r2SCAN predicts that CsUAuS3 (Cmcm) (remark: doubtful: the cell isn't fully relaxed) has a V/N of 27.7 A^3/atom. PBEsol predicts that Cu₃PSSe₃ (Cm) has an E_form of -0.18 eV per atom. r2SCAN predicts that CoIr₉Ru₂ (P4/mmm) (at 4.5 GPa) has a V/N of 13.8 A^3/atom. PBEsol predicts that Pb₂SiTeSe₃ (P2₁/m) has an electron effective mass of 0.25 m₀. r2SCAN predicts that In₄Y₂O₉ (Cm) ((001) in-plane biaxial strain of -1%) has an E_strain of 2.660 meV/atom and a mean biaxial stress (tension positive) of -3.077 GPa. r2SCAN0+SOC gives Sn₄PdNiOs₂Ta₄ (I-4) ((001) in-plane biaxial strain of -1.5%) a calculated VBM–CBM gap of 1.54 eV. HSE03 predicts that CrV (Imma) has an electronic density of states near the Fermi level (within about 0.2 eV) of 0.543 states/eV per atom, an average v_F of 5.344 10⁵ m/s, a G_Hill of 90.09 GPa, a VRH-averaged elastic modulus E of 240.8 GPa, a polycrystalline Poisson's ratio ν (Hill average) of 0.337 and a polycrystalline longitudinal elastic wave velocity v_l of 7.166 km/s. SG4 gives SnPtS4 (Imma) a direction-averaged hole mass m_h (harmonic mean) of 0.643 m₀.